First-principles data

Crystal  Case  Theory  Remark  Result
clean GaAs(110)  reaction Te (adatom) + As (top layer) → Te (top layer) + As (adatom) (an adatom's exchange into the top layer), 1.35 nm² cell  HSE06-D3(BJ)//r²SCAN+rVV10  not checked against measurements; a spin crossing wasn't calculated; its electronic state is in doubt  activation barrier 0.98 eV; reverse barrier 0.87 eV
substitutional Sc_Hf defect at the (010) 180° domain wall of Pca2_1 Hf0.5Zr0.5O2  tetragonal pattern preserved, polar layers aligned, layered cation ordering alternating along c, charge state -1, defect at (0, 0, 0) in the nonpolar parent cell, one defect per 53 Å² of wall area, wall motion with O remaining inside its cation tetrahedron  LDA on r²SCAN+rVV10 geometries  not checked against measurements; uncorrected for its images' field, which can attract the wall  barrier for the wall to step through the defect (easier direction) 0.033 eV; barrier for the wall to step through the defect (harder direction) 0.168 eV; highest overall climb for the wall to pass the defect (easier direction) 0.292 eV; highest overall climb for the wall to pass the defect (harder direction) 0.293 eV
non-crystalline HfO2 with 6.7 surface OH groups per square nanometer  reaction [C6H13S]* + HfCl4 → Cl* + [C6H13S]HfCl3 at a full inhibitor layer of hexanethiol (bound by HexSH + OH* → C6H13S* + H2O; 4.2 per nm²), less one molecule per cell,, surface cell area 1.19 nm²  HSE06-D3(BJ)//r²SCAN+rVV10  not checked against measurements; a lower path may exist; from a constrained structure, not a true saddle; one patch of a glass that a learned potential made; the products lie above the transition state; the top may be a constrained point on the way into the layer  transition-state energy (relative to the separated reactants) -0.72 eV
aqueous Br⁻  singlet  ωB97M-V/SMD//B3LYP-D4 with no outer waters  -  HOMO energy -8.432 eV; LUMO energy (may be a diffuse state) 1.622 eV; continuum solvation energy -253.0 kJ/mol
amorphous ternary oxide containing indium and zinc in a mole ratio of 1 to 3  O atom (neighbours Zn at 1.99 Å (which has 3 O), Zn at 2.02 Å (4 O), In at 2.13 Å (6 O), In at 2.30 Å (6 O)), quenched structure 4, no defects  LAK ΔSCF on r²SCAN geometries  not checked against measurements; a learned potential made the glass  core-level O 1s binding-energy shift (relative to its element's mean in the defect-free film) 0.41 eV
isolated Na⁰–Br⁰ atom pair  lowest-lying state found, measured from the free-atom dissociation limit  scalar-relativistic ωB97M-V  not checked against measurements  interaction energy (1.1 Å apart) 43.78 eV; interaction energy (1.2 Å apart) 30.11 eV; interaction energy (1.3 Å apart) 20.75 eV; interaction energy (1.4 Å apart) 13.92 eV; interaction energy (1.5 Å apart) 8.778 eV; interaction energy (1.6 Å apart) 4.935 eV
SiF2I* → SiFI* + F* on C49 TiSi2(021) (Si-terminated, a < c < b setting)  -  RPBE//rev-vdW-DF2  not checked against measurements; a pose with a barely broken bond is lower  reaction energy (each species adsorbed separately) 0.04 eV
monoclinic (P21/c) ZrO2  clamped to the polar phase's (011) plane at -1% biaxial strain, in its own lowest orientation  DFT-r2SCAN  not checked against measurements  mean static permittivity (at fixed strain) 23.8; static permittivity normal to the film (at fixed strain, with its long axis at about 45° to the film's normal, its twofold axis in the film's plane and the normal within its acute angle) 20.7; mean optical permittivity 4.86; lowest principal static permittivity (at fixed strain) 17.6; middle principal static permittivity (at fixed strain) 25.2; highest principal static permittivity (at fixed strain) 28.6
zincblende AlP  substitutional Sb impurity at the Al site (Sb(Al)), charge-neutral  r²SCAN + T-matrix and Boltzmann transport  this method missed its lab check  threshold defect concentration (lowering the lattice thermal conductivity at 300 K by 10%) 1.5e+18 cm⁻³; threshold defect concentration (lowering the lattice thermal conductivity at 300 K by 50%) 2.8e+19 cm⁻³
gas-phase ion-pair process e⁻ + MoCl2(OH) → MoCl2⁺ + OH⁻ + e⁻  -  r²SCAN-D4//ωB97X-D3(BJ)  not checked against measurements  thermochemical threshold energy at 0 K 11.18 eV
the gas-phase dissociative electron attachment e⁻ + CuCp(PH3) → CuCp⁻ + PH3  -  r²SCAN-D4//ωB97X-D3(BJ)  not checked against measurements; a structure keeps a stray imaginary mode  thermochemical threshold energy at 0 K 1.11 eV
(Zn, Hf)-codoped w-AlN with Zn on 8.33% and Hf on 8.33% of cation sites  single-domain (0001) epitaxial film, +1% biaxial strain, alloy modeled by one Al40Zn4Hf4N48 SQS  DFT-r2SCAN  not checked against measurements  elastic constant C11 346 GPa; elastic constant C12 128 GPa; elastic constant C13 112 GPa; elastic constant C33 297 GPa; elastic constant C44 112 GPa
amorphous In-Ga oxide (In:Ga = 1:1)  Ga atom (bonded to 5 O at 1.83 to 2.08 Å), defect-free, quenched sample 3  DFT-r2SCAN  such values missed their lab check; a learned potential made the glass  quadrupole coupling C_Q of ⁷¹Ga -23.6 MHz; field-gradient asymmetry η 0.75
amorphous SiO2 bearing 4.1 silicon-bound CH3 groups per square nanometer  C atom (in a molecule with no bond to the surface; bonded to 2 H, O and C; one of 4 alike) of intact adsorbed Si(OEt)4, adsorbed at an areal density of 0.69/nm²  PBEsol ΔSCF on r²SCAN+rVV10 geometries  not checked against measurements; one small patch, and a learned potential made the glass  core-level C 1s binding-energy shift (relative to C bonded to 2 H, O and C in gaseous Si(OEt)4) -1.08 eV
4H-SiC  substitutional Co impurity at the C site (Co(C)), polytype 4H, site C(k), defect charge -1, Co off-site after relaxation, similar to interstitial + adjacent vacancy, free-carrier scattering excluded, 1E20 defects/cm3  HSE06 (partly with r²SCAN force constants) + T-matrix and Boltzmann transport  the same calculation in r2SCAN missed its lab check on dopants that give free carriers; the defect's scattering is probably a little low; from a small supercell, whose images affect the defect strongly  mean phonon-defect scattering rate from the force-constant change alone (2 THz) 0.68 ns⁻¹; mean phonon-defect scattering rate from the force-constant change alone (3 THz) 4.5 ns⁻¹; mean phonon-defect scattering rate from the force-constant change alone (4 THz) 22 ns⁻¹; mean phonon-defect scattering rate from the force-constant change alone (6 THz) 150 ns⁻¹; mean phonon-defect scattering rate from the force-constant change alone (8 THz) 160 ns⁻¹; mean phonon-defect scattering rate from the force-constant change alone (12 THz) 160 ns⁻¹
wurtzite-type GaN  (0001) film with εxx = εyy = +2% in the film plane, single domain  DFT (LDA)  not checked against measurements  piezoelectric constant e33 1.03 C/m²; piezoelectric constant e31 -0.27 C/m²; piezoelectric constant e15 -0.22 C/m²; piezoelectric constant e31,f of a clamped film -0.53 C/m²